Simulation summary

## tetragonal La2Pd4SbAs3 (P-4m2)
DFT (r2SCAN) results
states at the Fermi level per eV per atom of its element (As 4p): 0.44

## monoclinic Pd2VSe3 (P21/m)
r2SCAN+rVV10 results
states at the Fermi level per eV per atom of its element (Pd 4d): 0.58
states at the Fermi level per eV per atom of its element (V 3d): 0.67
states at the Fermi level per eV per atom of its element (Se 4p): 0.53

## tetragonal Ca2Pt3ZnSi4 (P-4m2)
DFT (r2SCAN) results
states at the Fermi level per eV per atom of its element (Ca 3d): 0.32
states at the Fermi level per eV per atom of its element (Pt 5d): 0.24
states at the Fermi level per eV per atom of its element (Zn 3d): 0.018
states at the Fermi level per eV per atom of its element (Si 3p): 0.40

## MgAg5Ga2 (I4/mmm)
DFT (r2SCAN) results
states at the Fermi level per eV per atom of its element (Ag 4d): 0.055
states at the Fermi level per eV per atom of its element (Ga 4s): 0.13
states at the Fermi level per eV per atom of its element (Ga 4p): 0.57